Computed values

According to PBEsol ΔSCF on r²SCAN+rVV10 geometries, a C atom (bonded to 3 H and N; one of 4 alike) of intact adsorbed Hf(NEtMe)4 on a-Al2O3 functionalized with OH at 7.2 groups/nm² (at a coverage of 0.45/nm²) (remark: its lab check passed, but had no case like this; one small patch, and a learned potential made the glass; the surface is metastable, as it has a lower form; at best metastable, as a reacted form is lower) has a core-level C 1s binding energy (from the vacuum level of the adsorbate-free surface, calibrated to one measured line) of 290.54 eV.
According to HSE06 ΔSCF on r²SCAN+rVV10 geometries, a C atom (in C8H17CoN2; bonded to H, N and 2 C; one of 2 alike) of the adsorbed product of the step O-H* + Co(iPr-amd)2 → O-Co(iPr-amd)* + HiPr-amd (iPr-amd = N,N'-diisopropylacetamidinato) on (101) face of alpha-cristobalite SiO2 carrying 4.9 hydroxyls per square nanometre as single silanols (at a coverage of 0.61/nm²) (remark: its lab check passed, but had no case like this; the product may have lower forms) has a core-level C 1s binding energy (from the vacuum level of the adsorbate-free surface, calibrated to one measured line) of 291.10 eV.
According to RPBE ΔSCF on r²SCAN+rVV10 geometries, a C atom (bonded to 2 H, N and C; one of 2 alike) of intact adsorbed HNEt2 on bare Rh(111) surface (at a coverage of 1.01/nm²) (remark: its lab check passed, but had no case like this) has a core-level C 1s binding energy (from the Fermi level, calibrated to one measured line) of 285.54 eV.
At the PBEsol ΔSCF on r²SCAN+rVV10 geometries level, a C atom (in C5HF6O2; bonded to 3 F and C; C-F 1.32 to 1.41 Å, C-C 1.56 Å) of reacted hexafluoroacetylacetone (enol) (split into C5HF6O2 (on Hf and O) and H (on O)) on bare monoclinic HfO2(001) (coverage 0.95 per nm²) (remark: its lab check passed, but had no case like this; the surface is metastable, as it has a lower form; other products may be lower; less sure, as electrons probably drifted into a level that the hole pulls down) shows a core-level C 1s binding energy (from the vacuum level of the adsorbate-free surface, calibrated to one measured line) of 297.11 eV.
At the RPBE ΔSCF on r²SCAN+rVV10 geometries level, a C atom (in C6H14N; bonded to H, N and 2 C; C-N 1.51 Å, C-C 1.53 Å) of the adsorbed product of the step SiH3(NiPr2) → SiH3* + NiPr2* on p(2×1)-O/W(110) (0.5 ML, threefold hollow) (at a coverage of 0.88/nm²) (remark: its lab check passed, but had no case like this; the product may have lower forms) shows a core-level C 1s binding energy (from the Fermi level, calibrated to one measured line) of 284.99 eV.